Cs2P2SO5 (Imm2), -1% biaxial strain in the (001) plane / HISS / theoretical minimum direct band gap 6.284 eV
SrCaZrPbO6 (R3), -0.8% uniaxial strain along [1-100] / r²SCAN / minimum optical phonon frequency ω_min at the Γ point (imaginary modes negative) 105.1 cm⁻¹ / average high-frequency dielectric constant 4.533 / directionally averaged long-wavelength refractive index 2.129